Simulation summary

At the PBEsol + SOC level, Ga<sub>3</sub>Pt<sub>2</sub>RuSc<sub>3</sub> (space group P-62m) shows a ħω_ph at 50% of cumulative ρ(77 K) of 11 meV.
At the PBEsol + SOC level, 1T-rhodium ditelluride (space group P-3m1) shows a ħω_ph at 50% of cumulative ρ(77 K) of 8.9 meV.
According to DFT (r2SCAN), BaPtSn (space group P2<sub>1</sub>3) has a ħω_ph at 50% of cumulative ρ(77 K) of 8.0 meV.
According to DFT (r2SCAN), Sc2Rh4InGa (space group P4/mmm) has a ħω_ph at 50% of cumulative ρ(77 K) of 16 meV.
At the PBEsol + SOC level, YPtP (space group P-6m2) shows a ħω_ph at 50% of cumulative ρ(77 K) of 13 meV.
According to PBEsol + SOC, TiW<sub>3</sub> (space group Fm-3m) has a ħω_ph at 50% of cumulative ρ(77 K) of 18 meV.
According to DFT (r2SCAN), GeNiPd (space group P4/nmm) has a ħω_ph at 50% of cumulative ρ(77 K) of 11 meV.
At the DFT (r2SCAN) level, As<sub>3</sub>SSc<sub>4</sub> (space group Cmmm) shows a ħω_ph at 50% of cumulative ρ(77 K) of 22 meV.